SiO$_{2}$(101) in the α-cristobalite phase functionalized with Si-H groups at 4.9 nm⁻², reaction Si-H* + HfCp(NMe2)3 → Si-NMe2* + HfH(C5H5)(NMe2)2 (HfCp(NMe2)3 = (cyclopentadienyl)tris(dimethylamido)hafnium), 1.63 nm² cell by r2SCAN+rVV10 => Si-N distance of the bond formed in the reaction, in the product geometry 1.69 angstrom
Si0.5Ge0.5(100)-(2×1), with one H on each dimer atom, reaction Si-H* + Hf(NEtMe)4 → Si-NEtMe* + HfH(NEtMe)3 (Hf(NEtMe)4 = tetrakis(ethylmethylamido)hafnium), 1.22 nm² cell by r2SCAN+rVV10 (remark: one random arrangement of the alloy) => Si-N distance of the bond formed in the reaction, in the product geometry 1.72 angstrom